Calculated properties

Task: estimate the AM05 result for tetragonal ordered In0.5Ga0.25Al0.25Sb in P-42m.
Answer: cell volume per atom 32.3 Å³ per atom

Task: estimate the PBE result for trigonal Te in P3121.
Answer: K0 20 GPa
Measurements on it find a bulk modulus of 23.3 GPa (298 K).

Task: estimate the WC result for tetragonal NbRb3O8 in I-42m.
Answer: computed energy gap 2.78 eV

Task: estimate the PET-OMAD-S (machine-learned potential) result for trigonal AlMn7Sc4 in P-3m1.
Answer: cell volume per atom 13.8 Å³ per atom

Q: What does PBEsol give for β-Ge3N4 in P63/m (-0.75% equibiaxial strain in (0001))?
A: The cell volume per atom is 12.2 Å³ per atom.

Q: What does LDA give for a sheet of GeSe (+2.4% uniaxial strain along a shortest lattice vector) (remark: doubtful: the k-points may have missed a band edge, or a crossing of bands)?
A: The electron affinity (EA) is 3.80 eV.

Q: What does PBEsol give for hexagonal Pt2V3Re3 in P-6m2?
A: The computed energy gap is 0.00 eV.

Task: estimate the AM05 result for WNbC in P3m1.
Answer: DOS near EF (about ±0.2 eV) 0.353 states/eV per atom and avg. Fermi velocity vF 6.421 10⁵ m/s

Task: estimate the LDA result for tetragonal Ti2HfN2O in I4mm ((001) plane strained biaxially by -4.5%, remaining dimensions unchanged).
Answer: DOS near EF (about ±0.2 eV) 0.371 states/eV per atom, strain energy per atom 111.0 meV per atom and mean biaxial stress (tension positive) -44.05 GPa

Task: estimate the PBE result for CdHgSTe in P4/mmm (at 1.5 GPa).
Answer: cell volume per atom 24.6 Å³ per atom

Q: What does PET-OMAD-S (machine-learned potential) give for trigonal Al2NP in P3m1?
A: The heat of formation is -0.70 eV/atom.

Q: What does WC give for WC-type NbN in P-6m2 (+2% uniaxial strain along [0001])?
A: The DOS near EF (about ±0.2 eV) is 0.103 states/eV per atom, the strain energy per atom is 9.762 meV per atom and the σ_uniaxial (tensile > 0) is 14.62 GPa.